Simulation summary

Q: What does HSE06 give for BaSrBiCl in Cm, monoclinic?
A: The electron band mass is 0.23 m0.

Task: estimate the mTASK result for Ga4Bi3Sb in P-43m, cubic.
Answer: DOS near EF (about ±0.4 eV) 0.039 states/eV per atom

Q: What does r2SCAN give for a substitutional tin impurity at the indium site (Sn(In)) in PdZnIn4 in P4/mmm, tetragonal (1 in 16)?
A: The DOS near EF (about ±0.4 eV) is 0.323 states/eV per atom.

Task: estimate the PET-OMat-S (machine-learned potential) result for Nb6Mn5Ru in Immm, orthorhombic.
Answer: mean atomic volume 14.8 Å³/atom

Task: estimate the PBEsol+DMFT result for TiInSn in P2_1/m, monoclinic.
Answer: largest long-lived d-shell local moment in the paramagnetic state 0.226 μB, max. d-shell μ_inst 1.693 μB and quasiparticle mass enhancement 1.224

Q: What does HSE06 give for a substitutional iron impurity at the zinc site (Fe(Zn)) (site 5 of 5) in CdZn5S2Se4 in P1, triclinic (1 in 10)?
A: The computed largest energy gap near the Fermi level is 2.433 eV, the computed ε(lowest unoccupied) − ε(highest occupied) is 2.433 eV, the cell spin magnetic moment is 4 μB and the largest atomic spin magnetic moment is 3.565 μB.

Task: estimate the HISS result for ScCoC2 in P4/nmm, tetragonal.
Answer: DOS near EF (about ±0.4 eV) 0.107 states/eV per atom

Task: estimate the revTPSS result for neutral antisite indium on the scandium sublattice (In(Sc)) in ScInAl in P-6m2, hexagonal (36-atom cell).
Answer: DOS near EF (about ±0.4 eV) 0.446 states/eV per atom

Q: What does r2SCAN+D3(BJ)-ATM give for a substitutional aluminum impurity at the germanium site (Al(Ge)) (site 1 of 5) in Sn5Ge5Si2 in P3m1, trigonal (1 in 15) (remark: doubtful: it includes the strain energy of another functional's geometry)?
A: The ΔE_sub is 0.33 eV.

Task: estimate the r2SCAN result for a (100)-oriented surface of SrCa2Ga2 in I4/mmm, tetragonal (9.7 Å film).
Answer: surface energy 0.54 J/m2

Task: estimate the LDA result for a (101)-oriented surface of Sr3Co2O4Cl2 in I4/mmm, tetragonal (11.4 Å film).
Answer: net magnetization 0.41 μB per atom

Q: What does PBEsol give for a (010)-oriented surface of RuCo5Al6 in Cmmm, orthorhombic (18.1 Å film)?
A: The work function is 4.92 eV.

Task: estimate the PBEsol result for a neutral tin vacancy (V(Sn)) in YAlSn2 in P4/mmm, tetragonal (32-atom cell).
Answer: DOS near EF (about ±0.4 eV) 0.475 states/eV per atom

Task: estimate the EV93 result for the (110) surface of VMn2Zn in P4/mmm (4.1 Å film) (remark: doubtful).
Answer: net magnetization 0.94 μB per atom

Q: What does LDA give for the (001) surface of SrCaInN in Cmcm (7.4 Å film)?
A: The work function is 2.57 eV.

Q: What does r2SCAN give for a (11-20)-oriented surface of Zr2WVC4 in R3m, rhombohedral (4.7 Å film)?
A: The DOS near EF (about ±0.2 eV) is 0.416 states/eV per atom.